{"compound": "LiAuBr4", "space_group": "P21/c", "method": "r2SCAN+rVV10", "area-normalized exfoliation energy [meV Å⁻²]": 12.9, "layer exfoliation energy (ΔE_exf) [meV/atom]": 57, "single-layer ionization energy (IE) [eV]": 7.20}
{"compound": "monoclinic zirconia", "space_group": "P21/c", "system": "pair made of fluorine in an interstitial position and scandium incorporated on the zirconium sublattice", "method": "r2SCAN", "remark": "Sc_Zr–F_i can rearrange into a lower defect; F_i can rearrange into a lower defect", "E_bind (Sc_Zr^{1-} + F_i^{1-} ⇌ (Sc_Zr-F_i)^{2-}, positive if bound) [eV]": -0.08}